Calculations on interstitial C in UNi10Si2 (P4/nmm) with r²SCAN yield a binding energy of an extra carbon atom to the host lattice of -1.10 eV, a change in cell volume induced by one extra carbon atom of 7.3 Å3 and a change in total magnetic moment of the cell on adding one C atom of 0.00 μB.